At the PBEsol on HSE06 geometries level, the Y–F complex (Y_Zr–F_O) in monoclinic zirconia (charge +1, spin 1/2, on the O site with 3 Zr at a mean 2.09 Å, about C1 symmetry, nucleus: Zr with 7 O at 2.05 to 2.28 Å, 2.18 Å from the atom with the most spin) (remark: the isotropic part lacks core polarization) shows a ⁹¹Zr dipolar hyperfine term T (A∥ = a_iso + 2T) of 0.37 MHz.
According to DD-PBE0 on HSE06 geometries, an Ag-for-Hf substitution (Ag_Hf) in ordered Hf₀.₅Zr₀.₅O₂ (Pc, No. 7) (polar orthorhombic phase, Hf and Zr in alternate (001) planes, charge 0, spin 1/2, about C1 symmetry, nucleus: Zr with 7 O at 2.02 to 2.27 Å, 2.1 Å from the atom with the most spin) (remark: hardly checked against measurements for such a metal; the isotropic part lacks core polarization) has a ⁹¹Zr dipolar hyperfine term T (A∥ = a_iso + 2T) of -0.33 MHz.